r²SCAN run on Ge₂MgO₆Sn (space group C2/c) finished: CBM effective mass = 1.00 m₀
r2SCAN+rVV10 run on Cl₆FrTl₅ (space group C2/m) finished: CBM effective mass = 0.64 m₀
r²SCAN run on Ac2MnNpO8 (space group P-1) finished: CBM effective mass = 28.00 m₀
r²SCAN run on Ag₂GeRaS₄ (space group I4̄2m) finished: CBM effective mass = 0.23 m₀
r2SCAN+rVV10 run on F₈Ge₂Hf (space group C2/m) finished: CBM effective mass = 1.10 m₀
r2SCAN+rVV10 run on C₃₄H₂₈O₁₆ (space group P1̄) finished: CBM effective mass = 2.60 m₀
r²SCAN run on NASICON-type As₃KO₁₂Zr₂ finished: CBM effective mass = 4.00 m₀
r2SCAN+U run on LiMoO₆Y₂ (space group P2₁/c) finished: CBM effective mass = 2.40 m₀
r2SCAN+rVV10 run on Br₂O₂Pb₄S (space group C2/m) finished: CBM effective mass = 0.29 m₀
r2SCAN+U+rVV10 run on Cs2CoI4 (space group Pnma) finished: CBM effective mass = 41.00 m₀
r²SCAN run on AsKO₉W₂ (space group P2₁2₁2₁) finished: CBM effective mass = 1.80 m₀
r2SCAN+rVV10 run on C₁₈H₁₄Cl₂PdS₂ (space group P1̄) finished: CBM effective mass = 18.00 m₀
r²SCAN run on F₅La₃O₂ (space group Pnma) finished: CBM effective mass = 40.00 m₀
r2SCAN+U+rVV10 run on TlMnVCl6 (space group C2) finished: CBM effective mass = 3.60 m₀
r²SCAN run on CuInS₄Y₂ (space group Cmcm) finished: CBM effective mass = 0.66 m₀
r2SCAN+rVV10 run on Cl₂I₂K₆S (space group C2/m) finished: CBM effective mass = 0.54 m₀
r2SCAN+U+rVV10 run on Cl₈Mo₂N (space group P2/c) finished: CBM effective mass = 32.00 m₀
r2SCAN+rVV10 run on ErHoSe₄Tl₂ (space group P2/m) finished: CBM effective mass = 0.87 m₀
r2SCAN+rVV10 run on AgInSe₄Sn (space group I4̄) finished: CBM effective mass = 0.15 m₀
r2SCAN+U run on NiCrO4·H2O (space group C2/c) finished: CBM effective mass = 3.90 m₀
r2SCAN+rVV10 run on AgNaRbSb (space group P2₁/m) finished: CBM effective mass = 0.30 m₀
r2SCAN+rVV10 run on AuPoRb (space group Pmma) finished: CBM effective mass = 0.33 m₀
r²SCAN run on MgO₂₀Se₈Zn₄ (space group P1) finished: CBM effective mass = 2.80 m₀
r²SCAN run on AgCdCuSe₄Si (space group I4̄) finished: CBM effective mass = 0.12 m₀